Simulation summary

formula & space group & case & method & remark & electron work function [eV] \\
\hline
La4N2O & R-3m & (11-20) surface, 3.6 Å film & r2SCAN & - & 2.8 \\
(100) MnScGe surface & P4/nmm & 9.5-Å-thick slab & r2SCAN & doubtful & 3.7 \\
NbPd & P4/mmm & (110) surface, 5.9 Å film & LDA & - & 4.7 \\
(11$\bar{2}$0) InV$_{4}$C$_{2}$Sb surface & P$\bar{6}$m2 & 7.7-Å-thick slab & HSE06 & - & 4.0 \\
(101) Co$_{2}$Sr$_{3}$O$_{4}$Cl$_{2}$ surface & I4/mmm & 7.6-Å-thick slab & PBEsol & - & 4.0 \\
(11$\bar{2}$0) ZrScPSe surface & R3m & 5.5-Å-thick slab & PBEsol & - & 3.6 \\
(001) rock-salt ScAs surface & Fm$\bar{3}$m & 10.8-Å-thick slab & SOGGA & - & 4.3 \\
(11$\bar{2}$0) NbZrCAs surface & P$\bar{3}$m1 & 5.0-Å-thick slab & HSE06 & - & 3.9 \\
(100) MoTi$_{4}$ surface & I4/m & 10.7-Å-thick slab & r2SCAN & - & 3.7 \\
Mg2LaInSi & I4mm & (100) surface, 8.8 Å film & r2SCAN & - & 3.6 \\
(11$\bar{2}$0) GaAuSc surface & P6$_{3}$/mmc & 4.4-Å-thick slab & HSE06 & doubtful & 4.2 \\
Hf2TaNi & P4/mmm & (110) surface, 11.0 Å film & r2SCAN & - & 4.2 \\